DFT results

Q: What does PBEsol (partly with r2SCAN force constants) + T-matrix and Boltzmann transport give for a Rh-for-C substitution (Rh_C) in 4H-SiC in P6_3mc, #186 (polytype 4H, cubic (k) C site, charge state +1, N_def = 1E20 cm^-3, direction-averaged, carrier scattering of phonons omitted) (remark: the same calculation in r2SCAN missed its lab check on dopants that give free carriers; the defect's scattering is probably a little low; from a small supercell, whose images affect the defect strongly)?
A: The phonon heat conductivity at a temperature of 200 K is 176 W/mK, the phonon heat conductivity at a temperature of 400 K is 99.1 W/mK and the phonon heat conductivity at a temperature of 600 K is 73.0 W/mK.

Task: estimate the HSE06 (partly with r2SCAN force constants) + T-matrix and Boltzmann transport result for a Re-for-Al substitution (Re_Al) in alpha-Al2O3 (isotropic average, defect density 1e20 cm-3, +1 charge state, 3 unpaired spins, electron-phonon scattering not included) (remark: the same calculation in r2SCAN missed its lab check on dopants that give free carriers; the defect's scattering is probably a little low; leaves out scattering by the defect's spin or reorientation; may not be converged in the phonon mesh).
Answer: phonon heat conductivity at a temperature of 200 K 37.3 W/mK, phonon heat conductivity at a temperature of 400 K 19.0 W/mK and phonon heat conductivity at a temperature of 600 K 13.3 W/mK

Q: What does HSE06 (partly with r2SCAN force constants) + T-matrix and Boltzmann transport give for Ir on a lattice site (Ir_C) in cubic diamond (C) (charge state +1, free-carrier scattering neglected, defect concentration 1 × 10²⁰ cm⁻³) (remark: the same calculation in r2SCAN missed its lab check on dopants that give free carriers; from a small supercell, whose images affect the defect strongly)?
A: The phonon heat conductivity at a temperature of 200 K is 546 W/mK, the phonon heat conductivity at a temperature of 400 K is 505 W/mK and the phonon heat conductivity at a temperature of 600 K is 461 W/mK.

Q: What does HSE06 (partly with r2SCAN force constants) + T-matrix and Boltzmann transport give for a C-for-N substitution (C_N) in w-AlN (-1 charge state, 1 × 10²⁰ defects per cm³, excluding scattering by free carriers, isotropic average) (remark: the same calculation in r2SCAN missed its lab check on dopants that give free carriers; the defect's scattering is probably a little low; the change in the bonds probably reaches beyond the atoms calculated)?
A: The phonon heat conductivity at a temperature of 200 K is 572 W/mK, the phonon heat conductivity at a temperature of 400 K is 201 W/mK and the phonon heat conductivity at a temperature of 600 K is 122 W/mK.

Q: What does HSE06 (partly with r2SCAN force constants) + T-matrix and Boltzmann transport give for a Sn-for-P substitution (Sn_P) in zincblende BP (charge state -1, free-carrier scattering neglected, defect concentration 1 × 10²⁰ cm⁻³) (remark: the same calculation in r2SCAN missed its lab check on dopants that give free carriers)?
A: The phonon heat conductivity at a temperature of 200 K is 239 W/mK, the phonon heat conductivity at a temperature of 400 K is 127 W/mK and the phonon heat conductivity at a temperature of 600 K is 91.9 W/mK.

Q: What does HSE06 (partly with r2SCAN force constants) + T-matrix and Boltzmann transport give for Br on a lattice site (Br_Si) in c-Si (charge state +1, free-carrier scattering neglected, defect concentration 1 × 10²⁰ cm⁻³) (remark: the same calculation in r2SCAN missed its lab check on dopants that give free carriers; rough, as its electronic state depends on the k-points)?
A: The phonon heat conductivity at a temperature of 200 K is 87.9 W/mK, the phonon heat conductivity at a temperature of 400 K is 51.9 W/mK and the phonon heat conductivity at a temperature of 600 K is 38.0 W/mK.

Q: What does HSE06 (partly with r2SCAN force constants) + T-matrix and Boltzmann transport give for H on Ge's site in diamond-cubic Ge in Fd-3m (charge -3, H relaxed off the site, like an interstitial beside a vacancy, no free-carrier scattering, 1e20 defects/cm³) (remark: the same calculation in r2SCAN missed its lab check on dopants that give free carriers; rough, as its electronic state depends on the k-points; rough, as an atom is too loosely held to be harmonic)?
A: The phonon heat conductivity at a temperature of 200 K is 33.4 W/mK, the phonon heat conductivity at a temperature of 400 K is 21.5 W/mK and the phonon heat conductivity at a temperature of 600 K is 16.4 W/mK.

Task: estimate the PBEsol (partly with r2SCAN force constants) + T-matrix and Boltzmann transport result for an Al-for-Mg substitution (Al_Mg) in periclase (MgO) (charge state +1, free-carrier scattering neglected, defect concentration 1 × 10²⁰ cm⁻³) (remark: the same calculation in r2SCAN missed its lab check on dopants that give free carriers; the defect's scattering is probably a little low).
Answer: phonon heat conductivity at a temperature of 200 K 77.8 W/mK, phonon heat conductivity at a temperature of 400 K 36.4 W/mK and phonon heat conductivity at a temperature of 600 K 23.0 W/mK

Task: estimate the PBEsol (partly with r2SCAN force constants) + T-matrix and Boltzmann transport result for a Zr-for-Al substitution (Zr_Al) in zincblende AlAs (charge state +1, free-carrier scattering neglected, defect concentration 1 × 10²⁰ cm⁻³) (remark: the same calculation in r2SCAN missed its lab check on dopants that give free carriers; the defect's scattering is probably a little low).
Answer: phonon heat conductivity at a temperature of 200 K 35.3 W/mK, phonon heat conductivity at a temperature of 400 K 20.9 W/mK and phonon heat conductivity at a temperature of 600 K 15.0 W/mK

Q: What does HSE06 (partly with r2SCAN force constants) + T-matrix and Boltzmann transport give for interstitial Zn in cubic BAs in F-43m (charge +2, no free-carrier scattering, 1e20 defects/cm³) (remark: the same calculation in r2SCAN missed its lab check on dopants that give free carriers)?
A: The phonon heat conductivity at a temperature of 200 K is 195 W/mK, the phonon heat conductivity at a temperature of 400 K is 112 W/mK and the phonon heat conductivity at a temperature of 600 K is 88.1 W/mK.

Task: estimate the PBEsol (partly with r2SCAN force constants) + T-matrix and Boltzmann transport result for a vacancy on the O sublattice of Ga1 In1 O4 Zn1 in R3m, #160 (ordered model, O site with 1 Zn and 3 In nearest neighbors, neutral defect density 1e20 cm⁻³, isotropic average) (remark: the same calculation in r2SCAN missed its lab check; the real, disordered material conducts heat much less well; a lower structure may have been missed; this charge state may not be the stable one).
Answer: phonon heat conductivity at a temperature of 200 K 23.5 W/mK, phonon heat conductivity at a temperature of 400 K 11.6 W/mK and phonon heat conductivity at a temperature of 600 K 7.87 W/mK

Task: estimate the PBEsol (partly with r2SCAN force constants) + T-matrix and Boltzmann transport result for a C-for-O substitution (C_O) in beta-Ga2O3 (3-fold O site with 2 tetrahedral Ga neighbors, q = +4, C relaxes off-site into a C_i–V_O-like configuration, without free-carrier scattering, defect density 1e20 cm^-3, orientational average) (remark: the same calculation in r2SCAN missed its lab check on dopants that give free carriers; the defect's scattering is probably a little low; rough, as an atom is too loosely held to be harmonic).
Answer: phonon heat conductivity at a temperature of 200 K 10.6 W/mK, phonon heat conductivity at a temperature of 400 K 6.80 W/mK and phonon heat conductivity at a temperature of 600 K 5.18 W/mK